compound  system  functional  remark  result
free-standing (011) slab of monoclinic (P21/c) Hf<sub>0.5</sub>Zr<sub>0.5</sub>O<sub>2</sub> with 8 cation layers  alternating Hf and Zr planes, 3 O replaced by NH per 38 Å² cell on each surface  r2SCAN on r2SCAN+rVV10 geometries  not checked against measurements; sensitive to the arrangement of H  absolute difference in E<sub>vac</sub> between the top and bottom surfaces 0.03 eV
t-ZrO<sub>2</sub> (001) slab in vacuum (P42/nmc, 2 cation layers)  Miller indices referred to a 3.6 × 3.6 × 5.2 Å cell, 2 H<sub>2</sub>O adsorbed per 26 Å² surface cell on each side  HSE06 on r2SCAN+rVV10 geometries  not checked against measurements; the film left that phase as it relaxed, and what it became depends on the search; sensitive to the arrangement of H  absolute difference in E<sub>vac</sub> between the top and bottom surfaces 0.00 eV
unsupported 6-cation-layer slab model of the brookite TiO<sub>2</sub> (100) surface  Miller indices referred to a 9.2 × 5.4 × 5.1 Å cell, 3 H<sub>2</sub>O adsorbed per 28 Å² surface cell on each side  PBEsol on r2SCAN+rVV10 geometries  not checked against measurements; some molecules are loosely bound and turn easily; sensitive to the arrangement of H  absolute difference in E<sub>vac</sub> between the top and bottom surfaces 0.02 eV
free-standing (111) slab of monoclinic (P21/c) HfO<sub>2</sub> with 5 cation layers  HF coverage of 4 per 49 Å² on each side  r2SCAN on r2SCAN+rVV10 geometries  not checked against measurements; sensitive to the arrangement of H  absolute difference in E<sub>vac</sub> between the top and bottom surfaces 0.00 eV
free-standing θ-Al<sub>2</sub>O<sub>3</sub>(001) slab (C2/m) with 6 cation layers  2 NH<sub>3</sub> adsorbed per side per 34 Å², (2×1) surface unit cell, indices of the 11.8 × 2.9 × 5.6 Å bulk cell  PBEsol on r2SCAN+rVV10 geometries  not checked against measurements; sensitive to the arrangement of H  absolute difference in E<sub>vac</sub> between the top and bottom surfaces 0.00 eV
unsupported slab model of β-Ga<sub>2</sub>O<sub>3</sub>(100) built from 6 cation layers of the C2/m crystal  4 H<sub>2</sub>O adsorbed per side per 35 Å², (2×1) surface unit cell, indices of the 12.2 × 3.0 × 5.8 Å bulk cell  LDA on r2SCAN+rVV10 geometries  not checked against measurements; some molecules are loosely bound and turn easily; sensitive to the arrangement of H  absolute difference in E<sub>vac</sub> between the top and bottom surfaces 0.01 eV
c-CeO<sub>2</sub>(111) (fluorite, Fm-3m, free-standing slab, 5 cation layers)  H<sub>2</sub>O coverage of 1 per 51 Å² on each side  r2SCAN+rVV10  not checked against measurements; sensitive to the arrangement of H  absolute difference in E<sub>vac</sub> between the top and bottom surfaces 0.01 eV; ionisation potential shift relative to the clean slab (measured from the bulk valence band maximum, averaged over the two faces) 0.05 eV